Calculated properties

Cu adatom at a close-packed step on Cu(100) with Bi at alternate step-edge sites
functional: r2SCAN+rVV10
remark: the adatom is metastable, as it's lower once it enters or rearranges the surface; the added element's arrangement is assumed
distance to the nearest Cu atom (at the step's foot): 2.38 Å
Bader charge (at the step's foot): 0.01 e
magnitude of its Hirshfeld spin moment (at the step's foot): 0.00 μB

Ta_6 cluster on the clean GaN(10-10) surface, lowest form found, unreacted with the surface
functional: GGA-PBEsol
remark: the same calculation in r2SCAN+rVV10 missed its lab check; a larger cell may hold a lower, longer shape; rests on an intact structure that is metastable against reacting with the surface; the flat form isn't level
binding energy per atom against isolated adatoms (positive if bound): 0.56 eV
energy to detach one atom as an isolated adatom: 0.84 eV
energy per atom relative to the bulk metal: 1.84 eV
binding energy per atom against free atoms (positive if bound): 7.09 eV
energy to split into adsorbed clusters of 4 and 2 atoms: 1.93 eV
energy to split into adsorbed clusters of 3 and 3 atoms: 2.32 eV

bixbyite In2O3 (Ia-3), Mo at the In position, in its lowest form at each charge
functional: HSE06
remark: the supercell may bias an open shell's anisotropy; not checked against measurements
slope of the formation energy with tensile biaxial strain in the (001) plane (charge +2, Fermi level at the valence band top, minimum over orientations): 4 meV/%
slope of the formation energy with tensile biaxial strain in the (001) plane (charge +2, Fermi level at the valence band top, maximum over orientations): 38 meV/%
slope of the formation energy with tensile strain under uniaxial stress along [110] (charge +2, Fermi level at the valence band top, minimum over orientations): -15 meV/%
slope of the formation energy with tensile strain under uniaxial stress along [110] (charge +2, Fermi level at the valence band top, maximum over orientations): 18 meV/%

Langmuir–Hinshelwood reaction of N2H4* with Br* yielding NH2NH* and HBr* on N-terminated epsilon-TaN(10-11)
functional: harmonic transition-state theory on r2SCAN+rVV10//rev-vdW-DF2
remark: the same calculation in rev-vdW-DF2 missed its lab check on barriers
log10 of the forward rate constant in s⁻¹ (200 °C, per site at unit coverages): -6.4
log10 of the forward rate constant in s⁻¹ (300 °C, per site at unit coverages): -2.9
log10 of the forward rate constant in s⁻¹ (400 °C, per site at unit coverages): -0.5
log10 of the backward rate constant in s⁻¹ (300 °C, per site at unit coverages): 7.7

adsorbate-free Ru(0001), surface Ru atom (bonded to 9 Ru, and to S of the adsorbate; level with the adsorbate-free surface's top heavy atom; one of 2 alike) beside reacted SOCl2 (split into OS (on Ru) and 2 × Cl (on Ru)), coverage 0.99 per nm²
functional: r2SCAN ΔSCF on r2SCAN+rVV10 geometries
remark: other products may be lower
core-level Ru 3d5/2 binding energy (from the Fermi level, calibrated to one measured line): 279.64 eV
core-level Ru 3d5/2 binding-energy shift (relative to the substrate's own line): -0.36 eV
initial-state part of the Ru 3d5/2 shift (relative to the substrate's own line): -0.34 eV
final-state (screening) part of the Ru 3d5/2 shift (relative to the substrate's own line): -0.02 eV

the gas-phase reaction Ga(OEt)3 → Ga(OEt)2 + OEt
functional: a collision-limit estimate on ωB97M-V//PBE0-D3(BJ)
remark: not checked against measurements
log10 of an upper bound on the high-pressure rate constant in s⁻¹ (200 °C): -19.3
log10 of an upper bound on the high-pressure rate constant in s⁻¹ (300 °C): -12.3
log10 of an upper bound on the high-pressure rate constant in s⁻¹ (400 °C): -7.3

amorphous ternary oxide containing indium and zinc in a mole ratio of 1 to 1, In atom (neighbours O at 2.12, 2.13, 2.15, 2.20 and 2.23 Å; nearest metal Zn at 3.11 Å; 3.04 Å from the defect) at interstitial H (charge +1; as a hydroxyl; nearest metals In at 2.6 Å, Zn at 2.6 Å, In at 2.7 Å, In at 2.9 Å and In at 3.0 Å)
functional: LAK ΔSCF on r2SCAN geometries
remark: not checked against measurements; a learned potential made the glass; includes a lasting rearrangement of the glass; without the cell's charged background, about 0.2 eV higher per unit of positive charge
core-level In 3d binding-energy shift (relative to its element's mean in the defect-free film): 0.14 eV

CN/RhAl(110) with mixed Al/Rh termination
functional: optB88-vdW//rev-vdW-DF2
remark: the same calculation in rev-vdW-DF2 missed its lab check
formation energy (against CH4(g), NH3(g) and H2(g)): 2.15 eV

short-circuited TiN(111)/ZrO2(001)/TiN(111) capacitor with a polar Pca2_1 film and Ti-terminated electrodes, 8 cation planes thick, rock-salt TiN strained to fit the film, abrupt single-domain model, polarization counted from cubic fluorite, at the interface that the polarization points away from
functional: r2SCAN+rVV10
remark: not checked against measurements
areal density of contacts from the film's O to the electrode's Ti: 22.5 per nm²
shortest length of contacts from the film's O to the electrode's Ti: 2.07 Å
mean length of contacts from the film's O to the electrode's Ti: 2.15 Å
areal density of contacts from the film's Zr to the electrode's Ti: 26.3 per nm²
shortest length of contacts from the film's Zr to the electrode's Ti: 2.91 Å
mean length of contacts from the film's Zr to the electrode's Ti: 3.45 Å

orthorhombic Ti7Cl16 (Pnnm)
functional: rev-vdW-DF2
remark: open d shells are described poorly without a U; only collinear orders in a small cell were searched
net magnetic moment per formula unit: 0.00 μB
largest atomic moment: 1.33 μB

the reaction Rh(Me-amd)(CO)* → Rh(CO)* + Me-amd* on Si-terminated MnP-type RhSi(011) (axes b < a < c), Me-amd: N,N'-dimethylacetamidinate
functional: harmonic transition-state theory on optB88-vdW//rev-vdW-DF2
remark: the same calculation in rev-vdW-DF2 missed its lab check on barriers
log10 of the forward rate constant in s⁻¹ (200 °C): 8.0
log10 of the forward rate constant in s⁻¹ (300 °C): 8.7
log10 of the forward rate constant in s⁻¹ (400 °C): 9.3
log10 of the backward rate constant in s⁻¹ (300 °C, per site at unit coverages): 8.8

aqueous conversion of [Ge(C2H4NO2)(OH)3(H2O)] (distorted octahedral, singlet, ligand bound by 1 amine N and 1 carboxyl O) to [Ge(C2H4NO2)(OH)3] (trigonal bipyramidal, singlet, ligand bound by 1 amine N and 1 carboxyl O), balanced by liquid water; ligand, in any protonation state: glycinate
functional: PBE0-D3(BJ)/SMD//B3LYP-D4 with no outer waters
remark: not checked against measurements
standard Gibbs energy change at 25 °C: -17.4 kJ/mol